Computed values

| Compound | Functional | Remark | Result |
|---|---|---|---|
| reaction H2* + F* → HF* + H* on Si-terminated C54-TiSi2(111) | rev-vdW-DF2 | DFT didn't follow the whole path | d$_{TS}$(H–H) of the breaking bond 1.12 angstrom; forming H-F bond distance at the TS 1.10 angstrom; magnitude of the imaginary frequency at the transition state in the rigid-slab approximation 490 1/cm; q$_{Bader}$(ads) at the TS -0.65 e; ZPVE correction to the forward barrier height 0.02 eV |
| MoOF$_{3}$ adsorbed on the Mo(110) surface | RPBE//rev-vdW-DF2 | the same calculation in rev-vdW-DF2 missed its lab check on binding energies | harmonic free energy of adsorption at 10 Pa and 200 °C -1.36 eV; harmonic free energy of adsorption at 10 Pa and 300 °C -1.05 eV; harmonic free energy of adsorption at 10 Pa and 400 °C -0.74 eV |